compound & case & theory & remark & ¹⁷O quadrupolar coupling constant C_Q [MHz] \\
\hline
InGaZnO₄ (amorphous, low density, 5.53 g/cm³) & O atom (bonded to 1 Ga and 2 Zn; 3.15 Å from the defect) at an O vacancy holding one H (charge +1; as H on metal; the missing O was bonded to 1 In, 1 Ga and 2 Zn; nearest metals Ga at 1.9 Å, Zn at 2.0 Å, In at 2.3 Å, Zn at 2.6 Å and Ga at 3.5 Å) & HSE06 on r2SCAN geometries & such values missed their lab check; a learned potential made the glass & 4.57 \\